Simulation summary

DFT (LDA) predicts that indium replacing tin in CdMg3O8Sn2 (space group C2/m, no. 12) (1 in 4) has a net spin magnetic moment per cell of 0.904 μB and a max. atomic spin moment ms of 0.148 μB. HSE06+D3(BJ) gives a neutral sulfur-site vacancy (site 2 of 7) in S7Ta2TeW2 (space group P1, no. 1) (24-atom cell, from the pure elements) (remark: doubtful: it includes the strain energy of another functional's geometry) a formation enthalpy of 4.2 eV. DFT (LDA) predicts that a neutral chlorine-site vacancy (next to 3 Cd) in a sheet of Cd2Cl6Mg (27-atom cell) has a calculated maximum gap around the Fermi energy of 2.340 eV and a calculated gap between the highest occupied and lowest unoccupied levels of 0.176 eV. DFT-PBEsol predicts that a neutral interstitial nitrogen atom in Sn4V6Zr (space group C2/m, no. 12) (33-atom cell) (remark: doubtful: it relaxed to a cell whose proportions differ from the given one's by over 8%) has a density of states within about 0.4 eV of the Fermi energy of 0.702 states/eV per atom.